With r²SCAN+rVV10, we obtain for Pca2₁ HfO$_{2}$ with Sr on 3.12% and Mo on 3.12% of the cation sites (stress-free, one quasi-random Hf30SrMoO64 cell) a mean q$_{B}$(Sr) of 1.59 e, a mean q$_{B}$(Hf) of 2.73 e, a mean q$_{B}$(Mo) of 2.85 e and a mean q$_{B}$(O) of -1.35 e.
With r²SCAN+rVV10, we obtain for Sr-doped antipolar orthorhombic Pbca Hf$_{0.25}$Zr$_{0.75}$O$_{2}$ with 3.12% Sr on the cation sites and 1.56% charge-compensating O vacancies on the O sites (stress-free, one quasi-random Zr24Hf7SrO63 cell) a mean q$_{B}$(Sr) of 1.59 e, a mean q$_{B}$(Zr) of 2.68 e, a mean q$_{B}$(Hf) of 2.73 e and a mean q$_{B}$(O) of -1.35 e.
Calculations on Sr-doped antipolar orthorhombic Pbca HfO$_{2}$ with 6.25% Sr on the cation sites and 3.12% charge-compensating O vacancies on the O sites (clamped to the polar phase's (001) plane at +2% biaxial strain, in its own lowest orientation, one quasi-random Hf30Sr2O62 cell) with r²SCAN+rVV10 yield a mean q$_{B}$(Sr) of 1.61 e, a mean q$_{B}$(Hf) of 2.72 e and a mean q$_{B}$(O) of -1.37 e.